| compound | symmetry | system | method | remark | work function [eV] |
|---|---|---|---|---|---|
| Ru2AlSi | P4/mmm | (110) surface, 6.2 Å film | MS-B86bl | - | 4.64 |
| TaW4Mo4 | I4/mmm | (100) facet, 18.9 Å slab | r2SCAN+SOC | - | 4.14 |
| cobalt(II) selenide | R-3m | atomically thin sheet, 4 monolayers | DFT-LDA | - | 4.64 |
| Ir4Al | - | slab model of the (100) surface, approx. thickness: 9 Å, orientation: {310} (parent cubic basis) | r2SCAN meta-GGA | - | 4.84 |
| dinickel silicide | - | slab model of the (100) surface, thickness t ≈ 8 Å | PBEsol+SOC | - | 4.85 |
| Hf2ZrS4Se2 | - | neutral zirconium vacancy defect (Vac_Zr) in a sheet, 36 atoms/cell | mBEEF | - | 6.85 |
| CrGa2Sb2 | Ibam | (010) facet, 11.7 Å slab | DFT-LDA | - | 4.57 |
| V10Co | C2/m | (110) surface, 7.7 Å film | DFT (PBEsol) | - | 4.08 |
| Ti6AuGa5 | Immm | (001) facet, 17.7 Å slab | r2SCAN meta-GGA | - | 4.15 |
| Nb2RhAu2 | Immm | (110) facet, 9.3 Å slab | DFT (PBEsol) | - | 4.89 |
| MgOsO4 | Cmmm | (010) facet, 13.0 Å slab | r2SCAN meta-GGA | - | 6.03 |
| Y5P4S | - | slab model of the (100) surface, approx. thickness: 9 Å, orientation: {310} (parent cubic basis) | r2SCAN meta-GGA | - | 3.37 |
| TaRu5Si4 | - | (101) film, about 9 Å thick (on the ordered crystal's own axes), with Ir for the outermost Ru | HSE06 hybrid DFT | - | 4.74 |
| Au3In2Bi2 | C2/m | (001) facet, 17.2 Å slab | DFT (PBEsol) | - | 3.94 |
| URu2Si2 | I4/mmm | (100) facet, 8.2 Å slab | r2SCAN meta-GGA | not the ground state; doubtful | 4.27 |
| HgTl | Pm-3m | (110) surface, 8.0 Å film | vdW-DF | - | 3.17 |